{"formula": "In2Ga3P4As", "sg": "Imm2", "xc": "DFT (PBEsol)", "calculated minimum vertical band gap [eV]": 0.823}